At the DFT (r2SCAN) level, orthorhombic lithium strontium phosphide (LiSrP) in Pnma shows a volumetric mass density of 3.20 g/cm3, a formation energy ΔE_cp relative to the most competing phases of 6 meV atom⁻¹ and a cohesive energy of the solid of 3.40 eV/atom.
According to r2SCAN+rVV10, ScOI in Pmmn has a volumetric mass density of 4.53 g/cm3, a formation energy ΔE_cp relative to the most competing phases of 26 meV atom⁻¹ and a cohesive energy of the solid of 5.65 eV/atom.
According to DFT (r2SCAN), rhombohedral Ba₂Pd₆Cd₁₁ intermetallic in R3̄m has a volumetric mass density of 8.86 g/cm3, a cohesive energy of the solid of 2.52 eV/atom and a DOS(E_F) of 0.42 per eV per atom.
According to DFT (r2SCAN), monoclinic CuFeO(AsO₄) in C2/c has a volumetric mass density of 4.82 g/cm3, a formation energy ΔE_cp relative to the most competing phases of 45 meV atom⁻¹ and a cohesive energy of the solid of 4.46 eV/atom.
At the r2SCAN+U level, monoclinic CsMnO(TeO₃) in C2/m shows a volumetric mass density of 4.87 g/cm3 and a formation energy ΔE_cp relative to the most competing phases of 4 meV atom⁻¹.
According to DFT-PBE, HfPtSn in F-43m has a volumetric mass density of 12.55 g/cm3, a formation energy ΔE_cp relative to the most competing phases of -172 meV atom⁻¹ and a cohesive energy of the solid of 6.00 eV/atom.
At the DFT-PBE level, orthorhombic potassium mercury telluride (K₂HgTe₂) in Ibam shows a volumetric mass density of 4.41 g/cm3, a formation energy ΔE_cp relative to the most competing phases of -33 meV atom⁻¹ and a cohesive energy of the solid of 2.11 eV/atom.
According to r2SCAN+rVV10, orthorhombic BiCuSeCl₂ in Cmc2₁ has a volumetric mass density of 6.09 g/cm3 and a cohesive energy of the solid of 3.15 eV/atom.
According to DFT-PBE, triclinic lanthanum osmium iodide (La₆OsI₁₀) in P1̄ has a volumetric mass density of 4.94 g/cm3, a formation energy ΔE_cp relative to the most competing phases of -16 meV atom⁻¹ and a cohesive energy of the solid of 4.10 eV/atom.
According to DFT (r2SCAN), tetragonal potassium sodium oxide (KNaO) in P4/nmm has a volumetric mass density of 2.67 g/cm3 and a cohesive energy of the solid of 2.85 eV/atom.
At the DFT (r2SCAN) level, triclinic sodium palladium chloride (Na₂PdCl₅) in P1̄ (treated as non-magnetic) shows a volumetric mass density of 2.77 g/cm3 and a cohesive energy of the solid of 2.94 eV/atom.
According to DFT (r2SCAN), tetragonal lanthanum scandium silicide (LaScSi) in I4/mmm has a volumetric mass density of 4.56 g/cm3, a cohesive energy of the solid of 4.91 eV/atom and a DOS(E_F) of 0.55 per eV per atom.
According to DFT (r2SCAN), orthorhombic rubidium thallium tin selenide (RbTlSnSe₄) in I222 has a volumetric mass density of 4.80 g/cm3, a formation energy ΔE_cp relative to the most competing phases of 10 meV atom⁻¹ and a cohesive energy of the solid of 2.97 eV/atom.
According to r2SCAN+rVV10, monoclinic Th(PO₄)Br in P2₁/c has a volumetric mass density of 6.03 g/cm3 and a cohesive energy of the solid of 6.28 eV/atom.
Measurements on Mn2O3 (Ia-3) find a density of 4.82 g/cm³ (specific gravity). According to r2SCAN+U, Mn2O3 in Pca21 has a volumetric mass density of 5.27 g/cm3 and a formation energy ΔE_cp relative to the most competing phases of 66 meV atom⁻¹.
In the lab, Ag2GeS3 (orthorhombic, Cmc21) shows a density of 4.828 g/cm³ (calculated from lattice parameters, X-ray). At the DFT (r2SCAN) level, Ag2GeS3 in Cc shows a volumetric mass density of 4.89 g/cm3, a formation energy ΔE_cp relative to the most competing phases of -6 meV atom⁻¹ and a cohesive energy of the solid of 3.38 eV/atom.